First-principles data

With HSE06-D3(BJ)//r2SCAN+rVV10, we obtain for the reaction O-SiH2(NHtBu)* + H2O2 → O-SiH(NHtBu)(OH)* + H2O (oxidant's insertion; following O-H* + SiH2(NHtBu)2 → O-SiH2(NHtBu)* + tBuNH2; the grafted Si is bonded to one O of the surface) on hydroxylated α-cristobalite SiO2(101) (single silanols, 4.9 OH/nm²) (1.63 nm² cell) a calculated energy gap of the unreacted thin slab including surface states of 6.12 eV, an E_HOMO (slab, vs. vacuum, before reaction) of -7.12 eV, a lowest unoccupied orbital energy of the unreacted slab on the vacuum scale of -1.00 eV, a calculated band gap of the thin slab at the transition state (surface states included) of 3.56 eV, a calculated energy gap of the reacted thin slab including surface states once any gaseous product has left of 6.24 eV and a highest occupied level of the slab relative to the vacuum level after the reaction and removal of any gaseous product of -7.28 eV.

With HSE06-D3(BJ)//r2SCAN+rVV10, we obtain for the reaction Zr(NMe2)4 → Zr(NMe2)3* + NMe2* (dissociative adsorption) on bare ZrO2(-111) in the monoclinic phase (1.33 nm² cell) (remark: other bonds change too) a calculated band gap of the thin slab with adsorbed products (surface states included) of 3.17 eV.

With HSE06-D3(BJ)//r2SCAN+rVV10, we obtain for the etch step *Ga + *OH + HCl(g) + H2O(g) → *Ga-Cl + H2O(g) + H2O(g) (HCl turning OH into H2O, with H2O as the proton's relay) on hydroxylated β-Ga2O3(010) with 5.8 μ1-OH and 5.8 μ-OH per nm² (1.37 nm² cell) a calculated E_gap (thin slab, incl. surface states, before reaction) of 4.62 eV, a HOMO level of the slab before the etch step (E_vac = 0) of -7.80 eV, a slab conduction band minimum (CBM) including surface states, relative to vacuum, before reaction of -3.18 eV, a calculated thin-slab E_gap incl. surface states after reaction and desorption of any volatile product of 4.21 eV, a highest occupied energy level of the slab relative to vacuum after the reaction step and removal of any gaseous product of -7.78 eV and a slab LUMO energy vs. vacuum after reaction, with any gas-phase product removed of -3.57 eV.

With HSE06-D3(BJ)//r2SCAN+rVV10, we obtain for the etch step *AsH2 + *AsH → *As + AsH3(g) (AsH3 forming from AsH2 and a neighbouring AsH; once the site has reacted with 3 HF) on bare GaAs(110) slab (1.35 nm² cell) (remark: its k-points omit Γ, so the gap may be too wide; the product's form varies between like surfaces; the reference surface relaxed to a lower form) a calculated thin-slab E_gap incl. surface states after reaction and desorption of any volatile product of 2.10 eV, a highest occupied energy level of the slab relative to vacuum after the reaction step and removal of any gaseous product of -6.31 eV and a slab LUMO energy vs. vacuum after reaction, with any gas-phase product removed of -4.20 eV.

With HSE06-D3(BJ)//r2SCAN+rVV10, we obtain for the etch step H(g) → H (on the site's neighbour Si), with none of the surface's bonds parted (the first reaction of H• near the Ge-Si back bond of (*Ge)(*Si)GeH2; once the site has reacted with 1 H2) on (2×1)-reconstructed Si0.5Ge0.5(100) surface with each dimer atom terminated by one hydrogen atom (near the site: one Si that starts bonded to Si at 2.35, Si at 2.37, Si at 2.38 and Ge at 2.39 Å, 1.22 nm² cell) (remark: its k-points omit Γ, so the gap may be too wide; one random arrangement of the alloy) a calculated E_gap (thin slab, incl. surface states, before reaction) of 2.15 eV, a HOMO level of the slab before the etch step (E_vac = 0) of -5.28 eV, a slab conduction band minimum (CBM) including surface states, relative to vacuum, before reaction of -3.13 eV and a calculated thin-slab band gap including surface states with the products adsorbed of 0.83 eV.

Calculations on the etch step (*C)3Si• + F2(g) → (*C)3SiF + F(g) (the dangling bond taking F from F2) on 4H-SiC(0001), with one H on each top Si atom (0.98 nm² cell) with HSE06-D3(BJ)//r2SCAN+rVV10 (remark: on the hexagonally stacked one of this polytype's two terraces) yield a calculated E_gap (thin slab, incl. surface states, before reaction) of 2.21 eV, a HOMO level of the slab before the etch step (E_vac = 0) of -5.63 eV and a slab conduction band minimum (CBM) including surface states, relative to vacuum, before reaction of -3.42 eV.

Calculations on the etch step H(g) → H (on the site's own Si), with none of the surface's bonds parted (the first reaction of H• near the Si-Si chain bond of (*Si)(*SiF)2SiF) on F-Si(110) surface with each top Si atom singly terminated (1.25 nm² cell) with HSE06-D3(BJ)//r2SCAN+rVV10 (remark: its k-points omit Γ, so the gap may be too wide) yield a calculated E_gap (thin slab, incl. surface states, before reaction) of 2.43 eV, a HOMO level of the slab before the etch step (E_vac = 0) of -7.38 eV, a slab conduction band minimum (CBM) including surface states, relative to vacuum, before reaction of -4.95 eV and a calculated thin-slab band gap including surface states with the products adsorbed of 0.95 eV.

With HSE06-D3(BJ)//r2SCAN+rVV10, we obtain for the reaction OH* + N2H4 → NHNH2* + H2O (surface group's replacement) on α-Al2O3(0001) hydroxylated to 15.3 bridging OH/nm² (1.37 nm² cell) a calculated energy gap of the unreacted thin slab including surface states of 5.65 eV, an E_HOMO (slab, vs. vacuum, before reaction) of -6.33 eV, a lowest unoccupied orbital energy of the unreacted slab on the vacuum scale of -0.68 eV and a calculated band gap of the thin slab at the transition state (surface states included) of 4.66 eV.